We ran r2SCAN on Fe3CoP2 (space group Pmc21) and found that its calculated VBM–CBM gap is 0.00 eV.

We ran HSE06 on Sr₂Cd₂P₂Te (space group R3̄m) and found that its calculated VBM–CBM gap is 1.56 eV.

When LaNi3Si3 (space group Pm-3n) is calculated with r2SCAN, the calculated VBM–CBM gap is 0.00 eV.

When SnO2 (phase not stated) is measured, the band gap is 3.5 eV (approximate value, undoped n-type). When SnO2 (space group P2/m) is calculated with HSE06, the calculated VBM–CBM gap is 1.44 eV.

When Nb₅VSn₂ (space group P4̄m2) (no spin) is calculated with PBE, the calculated VBM–CBM gap is 0.00 eV.

When Cs2ThBr6 (space group Fm-3m) is calculated with HSE06, the calculated VBM–CBM gap is 5.25 eV.

When RbAgNiF6 (space group F-43m) is calculated with r2SCAN+U, the calculated VBM–CBM gap is 0.47 eV.

We ran PBEsol on Mg3Co8Ni12B6 (space group Fm-3m) and found that its calculated VBM–CBM gap is 0.00 eV.

In the lab, CsInSe2 (phase not stated) shows a band gap of 2.81 eV. When CsInSe2 (space group I-4m2) is calculated with HSE06, the calculated VBM–CBM gap is 2.06 eV.

We ran HSE06 on Sr₂Pb(PO₄)₂ (space group R3m) and found that its calculated VBM–CBM gap is 5.87 eV.

When monoclinic BaBiO3 (space group C2/m) is calculated with HSE06, the calculated VBM–CBM gap is 0.93 eV.

We ran r2SCAN on KCuCoO₃ (space group C2/c) and found that its calculated VBM–CBM gap is 0.59 eV.